Hg5CdSe2Te4 (Cm), at 2 GPa; r2SCAN meta-GGA; min. optical phonon freq. at Γ (imag. as negative) 12.85 cm^-1
In5CoLa (P4/mmm); HSE06 hybrid DFT; cell volume per atom 23.3 A^3/atom